DFT results

LDA on r²SCAN+rVV10 geometries gives a free-standing (112) film of 8 cation layers cut from tetragonal (P42/nmc) HfO2 (indexed on a 3.6 × 3.6 × 5.2 Å cell, with 1 × (O replaced by NH) on each face per 36 Å² cell) (remark: not checked against measurements; the bare film is only metastable; it may have no barrier to the lower form; only metastable) a reaction energy relative to the bare film per O replaced by NH, with NH3 consumed and H2O released (negative if favorable) of 0.704 eV. LDA on r²SCAN+rVV10 geometries predicts that a vacuum-separated Hf0.5Zr0.5O2 (101) slab containing 5 cation planes and constructed from the tetragonal structure (space group P42/nmc) (hkl for a 3.6 × 3.6 × 5.2 Å cell, Hf/Zr planes alternating, 2 × (O → NH) per face per 45 Å²) (remark: not checked against measurements; the bare film is only metastable) has a reaction energy relative to the bare film per O replaced by NH, with NH3 consumed and H2O released (negative if favorable) of 0.934 eV. r²SCAN on r²SCAN+rVV10 geometries predicts that a slab model of the orthorhombic Pca21 ZrO2 (100) surface (free-standing, 6 cation layers) ([001] polar axis, nitrogen replacing surface oxygen, 1 × (2 N for 3 O) per face per 26 Å²) (remark: not checked against measurements; the bare film is only metastable) has a ΔE per 3 O → 2 N substitution (vs. bare film, NH3 in, H2O out, negative if favorable) of 5.350 eV.